Calculated properties

formula	symmetry	case	theory	remark	result
Nb3CON	Imm2	-	MACE-MPA-0 (machine-learned potential)	doubtful: it relaxed to a cell whose proportions differ from the given one's by over 8%	bulk modulus B 240 GPa
cubic ZnS	-	(110)-plane biaxial strain: +2%, cell clamped out of plane	PBEsol	-	total energy per atom referenced to zero strain 6.958 meV per atom; mean in-plane stress (negative in compression) 3.429 GPa
BiSb3SeTe5	Cm	-	r²SCAN+rVV10	-	wavenumber of the lowest-lying optical phonon at the Brillouin zone centre (negative if imaginary) 34.87 cm^-1
RbKMg₂As₂	P4mm	-	PET-OMat-S (machine-learned potential)	-	isotropic shear modulus μ (Hill approximation) 16.02 GPa; aggregate Young's modulus Y (VRH) 39.12 GPa; elastic constant C11 59.34 GPa; elastic constant C12 9.11 GPa; elastic constant C13 13.19 GPa; elastic constant C33 29.59 GPa